| Crystal | Symmetry | Case | Method | Result |
|---|---|---|---|---|
| titanium niobium silicide TiNbSi₄ | Amm2 | (010) surface, 7.1 Å thick film | PBEsol | work function 4.42 eV |
| Be-Fe-Ni compound BeFeNi₂ | P4/mmm | (110) surface, 7.2 Å thick film | PBE | surface energy 2.41 J/m2 |